(11-1)-oriented HfZr2SnO8 surface (space group P2)
functional: the study of adsorption in HSE06 (starting from r2SCAN's structures)
E_ads of NH3 (HSE06): -1.82 eV